Calculated properties

cubic MgAl$_{2}$O$_{4}$ (110) grown on cubic NiAl (110) by r²SCAN+rVV10 (remark: this method missed its lab check) -> clamped-ion relative permittivity of the film in the thickness direction 2.94
hexagonal Mo$_{2}$GaC (0001) grown on trigonal CaMg$_{2}$Sb$_{2}$ (0001) by r²SCAN+rVV10 -> smallest cross-interface atomic separation 2.70 Å, interface dipole Δ 1.85 eV
Bi (0001)/monolayer PtS$_{2}$ contact by r²SCAN+rVV10 with HSE06 band edges (remark: this method failed a lab check: a barrier's change between two contacts, against spectra) -> Schottky barrier to the conduction band 0.492 eV, Schottky barrier to the valence band 2.158 eV
TiSi$_{2}$ (021) [Cmcm] grown on tetragonal Dy$_{2}$O$_{2}$Te (103) by r²SCAN+rVV10 (remark: this method failed a lab check: work of separation) -> work of interfacial separation 0.97 J/m²
cubic SrTiO$_{3}$ (100)/cubic Si (100) interface by r²SCAN+rVV10 with dielectric-dependent hybrid r²SCAN band edges (remark: this method missed its lab check) -> valence band discontinuity ΔE$_{v}$ (positive if higher in SrTiO$_{3}$) -3.06 eV, conduction band discontinuity ΔE$_{c}$ (positive if higher in SrTiO$_{3}$) -0.46 eV [observed: the interface of Si with SrTiO3: conduction band offset = 0 eV (in size, photoemission); the interface of SrTiO3 with Si: valence band offset = 2.12 eV (in size, (001) face, photoemission)]
Cmce Ba2PdF6(100) on Fd-3m ZnGa2O4(100) by r²SCAN+rVV10 -> work of interfacial separation 2.20 J/m², smallest cross-interface atomic separation 1.95 Å, interface dipole Δ -2.64 eV
P3121 BaZnO2(01-12) on F-43m CdSe(100) by r²SCAN+rVV10 -> work of interfacial separation 0.99 J/m², smallest cross-interface atomic separation 2.15 Å, interface dipole Δ -0.66 eV
Si (110) contacted by ScPd by DFT-r2SCAN -> interface energy per unit area 0.35 J/m²
hexagonal WS$_{2}$ (0001)/rhombohedral CdCN$_{2}$ (11-20) interface by r²SCAN+rVV10 with HSE06 band edges -> valence band discontinuity ΔE$_{v}$ (positive if higher in WS$_{2}$) -0.35 eV, conduction band discontinuity ΔE$_{c}$ (positive if higher in WS$_{2}$) -2.44 eV
fcc Cu (100) grown on cubic SrPd$_{2}$ (100) by r²SCAN+rVV10 -> work of interfacial separation 2.63 J/m², smallest cross-interface atomic separation 2.49 Å, ΔΦ (Cu relative to SrPd$_{2}$) 0.73 eV
Y$_{0.5}$Bi$_{0.5}$Ga$_{0.5}$Lu$_{0.5}$O$_{3}$–AgTaO$_{3}$ heterointerface, strained to AgTaO$_{3}$ (001) by a dielectric-dependent hybrid+SOC -> valence band discontinuity ΔE$_{v}$ (positive if higher in Y$_{0.5}$Bi$_{0.5}$Ga$_{0.5}$Lu$_{0.5}$O$_{3}$) 0.375 eV, calculated E$_{g}$(Y$_{0.5}$Bi$_{0.5}$Ga$_{0.5}$Lu$_{0.5}$O$_{3}$) 4.172 eV, calculated E$_{g}$(AgTaO$_{3}$) 3.324 eV
BAs (110) contacted by Ni$_{2}$Ge by DFT-r2SCAN -> interface energy per unit area 1.27 J/m²
1T-TaS$_{2}$/monolayer arsenene contact by r²SCAN+rVV10 with HSE06 band edges (remark: this method failed a lab check: a barrier's change between two contacts, against spectra) -> Schottky barrier to the conduction band 1.31 eV, Schottky barrier to the valence band 0.795 eV
TiN on AlGaSb2(110) by DFT-r2SCAN -> interface energy per unit area 1.61 J/m²
interface between Cu (111) and Si$_{3}$N$_{4}$ (0001) (α-silicon nitride structure) by r²SCAN+rVV10 with HSE06 band edges -> Schottky barrier to the conduction band 3.97 eV
3C-SiC (001) contacted by PdPb$_{2}$ by r²SCAN with HSE06 band edges (remark: this method failed its lab check) -> Schottky barrier to the conduction band 0.71 eV, Schottky barrier to the valence band 1.51 eV